Simulation summary

Crystal, Method, Shortest adsorbate-to-substrate Hf–N bond distance [Å], Shortest hafnium-hafnium bond from adsorbate to surface [Å], Shortest adsorbate-to-substrate C–Hf bond distance [Å], Shortest adsorbate-to-substrate N–Hf bond distance [Å], Longest intra-adsorbate Hf-C bond length [Å], Longest intra-adsorbate C-C bond length [Å]
Hf(cyclo[CCHCHCHCH])(NH) adsorbed on Hf/N-terminated HfN(100), rev-vdW-DF2, 2.13, 3.06, 2.27, 2.11, 2.58, 1.45